Calculated properties

r²SCAN run on Sr3Ir4Ga4 [I-43m, no. 217] finished: ε1 at 633 nm = -1.7, imaginary dielectric function ε2(633 nm) = 10
r2SCAN shifted to the HSE06 gap run on Ba3In2O6 [I4/mmm, no. 139] finished: calculated offset of the absorption onset above the band gap = 0.75 eV, direct absorption onset at α = 10 μm⁻¹ = 4.51 eV, α_dir(589 nm) = 0.00 per μm, photovoltaic efficiency limit of a 0.5 μm film from direct optical transitions = 4.5 %
r²SCAN run on HfAsS [Immm, no. 71] finished: bulk elastic modulus = 113 GPa
r²SCAN run on Li8PbSn2 [R-3m, no. 166] finished: N(EF) = 0.18 per eV per atom
r²SCAN run on Pd8As2P [C2/m, no. 12] finished: absorption cross section per unit volume of a small sphere in water from 400 to 700 nm = 17 μm²/μm³, absorption cross section per unit volume of a small sphere in water from 700 to 1350 nm = 5.2 μm²/μm³
r²SCAN run on Sc4CoIr2 [R-3m, no. 166] finished: 11 component of the elastic stiffness tensor in Voigt notation = 178 GPa, 12 component of the elastic stiffness tensor in Voigt notation = 82.8 GPa, 13 component of the elastic stiffness tensor in Voigt notation = 91.6 GPa, 33 component of the elastic stiffness tensor in Voigt notation = 164 GPa, 44 component of the elastic stiffness tensor in Voigt notation = 58.5 GPa, 14 component of the elastic stiffness tensor in Voigt notation = 15.9 GPa
r²SCAN run on Ta3V8Sn [P3m1, no. 156] finished: Sn 5p orbital occupancy per atom = 3.1, centre of gravity of the occupied Sn 5p states with respect to the Fermi energy = -3.66 eV
r²SCAN run on ordered TaW0.25Mo0.75 [Pmmm, no. 47] finished: unscreened plasma energy of the conduction electrons = 7.61 eV, lowest unscreened intraband plasma energy over electric-field directions = 7.19 eV, energy of the lowest plasmon mode = 14.94 eV, plasmonic quality factor −ε1/ε2 at 633 nm = 0.18, solar absorptance at zero transmittance = 34 %, VLT (10 nm film) = 27 %
r2SCAN+rVV10 run on AgSn2Bi [P4/mmm, no. 123] finished: width of the hyperbolic region = 0.00 eV, interband ε2 averaged over 800–2500 nm = 57
r²SCAN run on La3YIr8 [R3m, no. 160] finished: La 5d orbital occupancy per atom = 2.3, centre of gravity of the occupied La 5d states with respect to the Fermi energy = -3.09 eV, La 4f orbital occupancy per atom = 0.3, centre of gravity of the occupied La 4f states with respect to the Fermi energy = -2.04 eV, Y 4d orbital occupancy per atom = 2.0, centre of gravity of the occupied Y 4d states with respect to the Fermi energy = -3.01 eV
r²SCAN run on WFeP [Pnma, no. 62] finished: net spin moment = 0.00 Bohr magnetons per atom
r²SCAN run on Ni15ZnGe4 [P4/mmm, no. 123] finished: N(EF) = 0.54 per eV per atom
r²SCAN run on NiCuAuZn [F-43m, no. 216] finished: average QTAIM atomic volume of Ni = 11.6 Å³, average QTAIM atomic volume of Cu = 11.2 Å³, average QTAIM atomic volume of Au = 18.3 Å³, average QTAIM atomic volume of Zn = 11.6 Å³
r²SCAN run on K2Zn6O7 [P42/mnm, no. 136] finished: Zn–O nearest-neighbor distance = 1.86 angstrom, K–O nearest-neighbor distance = 2.74 angstrom
HSE06 run on YCuSnSe3 [Cmcm] finished: calculated bandgap energy = 1.67 eV
r2SCAN shifted to the HSE06 gap run on γ-TaON finished: direct absorption onset at α = 1 μm⁻¹ = 3.66 eV, calculated offset of the absorption onset above the band gap = 0.25 eV, direct absorption onset at α = 10 μm⁻¹ = 3.71 eV, α_dir(589 nm) = 0.00 per μm, photovoltaic efficiency limit of a 0.5 μm film from direct optical transitions = 0.6 %
HSE06 run on FeGeIrO6 [P-31c, no. 163] finished: calculated direct gap Eg^dir = 0.74 eV
r2SCAN+rVV10 run on ordered Mg0.25Hg0.75Br2 [R-3m, no. 166] finished: Mg–Br nearest-neighbor distance = 2.70 angstrom, Hg–Br nearest-neighbor distance = 2.80 angstrom
r2SCAN shifted to the HSE06 gap run on RbNi2Se3 [R-3m] finished: index of refraction at 589 nm for light polarized perpendicular to the c-axis = 4.17, refractive index nc at 589 nm = 2.69
r2SCAN+rVV10 run on Cs2TiTeS2 [Cmcm, no. 63] finished: me* along c = 0.37 m0, conduction-band effective mass along b = 13 m0, electron effective mass me* along the a direction = 32 m0
r2SCAN+rVV10 run on Ba2CuUS5 [Cmc21, no. 36] finished: electron effective mass me* along the a direction = 5.6 m0, me* along c = 12 m0
r2SCAN+rVV10 run on Po2Se3 [C2/m] finished: N(EF) = 0.30 per eV per atom
r²SCAN run on BaNi2Ga3 [Cmcm, no. 63] finished: perceptual lightness L* = 75, CIE 1976 a* coordinate = 2, color parameter b* = 0.00, C*ab = 2
r²SCAN run on Sc2MgGaC [P4/mmm] finished: N(EF) = 0.53 per eV per atom
r²SCAN run on Ba3(VO)2(PO4)4 [P-1] finished: calculated bandgap energy = 1.99 eV
r2SCAN+rVV10 run on K2AgSnBr6 [I4/m, no. 87] finished: K 3p orbital occupancy per atom = 6.0, centre of gravity of the occupied K 3p states with respect to the Fermi energy = -13.99 eV, Ag 4d orbital occupancy per atom = 9.8, centre of gravity of the occupied Ag 4d states with respect to the Fermi energy = -3.62 eV, Sn 5s orbital occupancy per atom = 1.6, centre of gravity of the occupied Sn 5s states with respect to the Fermi energy = -6.42 eV
r²SCAN run on Ru3CuGa4 [Pmmm] finished: Ru 4d projected DOS at the Fermi level (states/eV per Ru atom) = 0.42, Cu 3d projected DOS at the Fermi level (states/eV per Cu atom) = 0.043, Ga 4s projected DOS at the Fermi level (states/eV per Ga atom) = 0.010, Ga 4p projected DOS at the Fermi level (states/eV per Ga atom) = 0.096
r²SCAN run on FePt6Cu [P4/mmm, no. 123] finished: E_f = -0.22 eV atom⁻¹
r²SCAN run on Ca2Zn2Ga3 [C2/m, no. 12] finished: cell volume per atom = 20.1 Å3/atom
r²SCAN run on Na2CdHfO4 [P2/m, no. 10] finished: hole effective mass along [010] = 0.68 m0, mh* along a = 1.7 m0
r²SCAN run on Ti5Rh4Pt [P4/mmm, no. 123] finished: ρλ along the worst axis = 18.8 ×10⁻¹⁶ Ω m²
r2SCAN+U+rVV10 run on K2VCl6 [Pnnm, no. 58] finished: n-type DOS effective mass = 1.9 m0, effective density of states at the conduction band edge at 300 K = 6.4e+19 cm^-3, separation between the lowest conduction band and the next one of the same spin = 0.00 eV, energy of the opposite-spin conduction band minimum above the CBM = 0.84 eV, effective mass of a hole (m*h) = 3.6 m0, m*_DOS,h = 2.3 m0